First-principles data

Compound	Theory	Remark	Result
elementary step cyclo[C(C(C)(CH3))CHCHC(C)CHCH]* + O* -> cyclo[C(C(C)(CH3))CHCC(C)CHCH]* + OH* on the Ru(10-11) surface	harmonic transition-state theory on optB88-vdW//rev-vdW-DF2	the same calculation in rev-vdW-DF2 missed its lab check on barriers	log10 of the site-normalized forward rate constant in s⁻¹ at unit coverages, 200 °C -3.3; log10 of the site-normalized forward rate constant in s⁻¹ at unit coverages, 300 °C -0.4; log10 of the site-normalized forward rate constant in s⁻¹ at unit coverages, 400 °C 1.6; 300 °C reverse rate constant per site at unit coverages, log10(k/s⁻¹) 5.4
CHCCC* → CHC* + C2* on Mo(321)	harmonic transition-state theory on rev-vdW-DF2	this method missed its lab check on barriers	log10 of the forward rate constant in s⁻¹ at 200 °C 9.3; log10 of the forward rate constant in s⁻¹ at 300 °C 10.0; log10 of the forward rate constant in s⁻¹ at 400 °C 10.5; 300 °C reverse rate constant per site at unit coverages, log10(k/s⁻¹) 2.8